Calculated properties

Q: What does r²SCAN+rVV10 give for an M-phase (P21/c) ZrO2 (-111) film with 3 layers of metal ions and vacuum on both sides (with 4 × (O replaced by 2 F) on each face per 44 Å² cell) (remark: not checked against measurements)?
A: The ECoN in cation layer 1 from the surface (mean of both sides) is 6.6 and the ECoN in cation layer 2 from the surface (mean of both sides) is 6.7.

Q: What does r²SCAN+rVV10 give for a free-standing (100) film of 6 cation layers cut from antipolar orthorhombic (Pbca) HfO2 (indexed on a 10.0 × 5.2 × 5.0 Å cell, with 2 × (O added as a peroxide) on each face per 26 Å² cell) (remark: not checked against measurements)?
A: The CN_eff (cation layer 1 from the higher-E_vac side) is 6.5, the CN_eff (cation layer 2 from the higher-E_vac side) is 6.7, the CN_eff (cation layer 3 from the higher-E_vac side) is 6.9, the CN_eff (cation layer 4 from the higher-E_vac side) is 6.8, the CN_eff (cation layer 5 from the higher-E_vac side) is 6.5 and the CN_eff (cation layer 6 from the higher-E_vac side) is 7.4.

Q: What does r²SCAN+rVV10 give for a free-standing (100) film of 8 cation layers cut from tetragonal (P42/nmc) Hf0.5Zr0.5O2 (indexed on a 3.6 × 3.6 × 5.2 Å cell, Hf and Zr in alternate planes, with 5 H2O taken up on each face per 37 Å² cell) (remark: not checked against measurements; some molecules are loosely bound and turn easily; sensitive to the arrangement of H)?
A: The CN_eff (cation layer 1 from the higher-E_vac side) is 5.9, the CN_eff (cation layer 2 from the higher-E_vac side) is 7.0, the CN_eff (cation layer 3 from the higher-E_vac side) is 6.8, the CN_eff (cation layer 4 from the higher-E_vac side) is 6.8, the CN_eff (cation layer 5 from the higher-E_vac side) is 6.7 and the CN_eff (cation layer 6 from the higher-E_vac side) is 6.5.

Q: What does r²SCAN+rVV10 give for the 6-cation-layer brookite TiO2(100) slab in vacuum (indexed on a 9.2 × 5.4 × 5.1 Å cell, with 1 × (O added as a peroxide) on each face per 28 Å² cell) (remark: not checked against measurements)?
A: The ECoN in cation layer 1 from the surface (mean of both sides) is 5.3, the ECoN in cation layer 2 from the surface (mean of both sides) is 5.9 and the ECoN in cation layer 3 from the surface (mean of both sides) is 5.8.

Q: What does r²SCAN+rVV10 give for a freestanding 6-cation-layer (-201) slab cleaved from bulk C2/m β-Ga2O3 (indexed on a 12.2 × 3.0 × 5.8 Å cell, 2×1 cell, with 6 H2O taken up on each face per 45 Å² cell) (remark: not checked against measurements)?
A: The ECoN in cation layer 1 from the surface (mean of both sides) is 4.9, the ECoN in cation layer 2 from the surface (mean of both sides) is 4.9 and the ECoN in cation layer 3 from the surface (mean of both sides) is 4.9.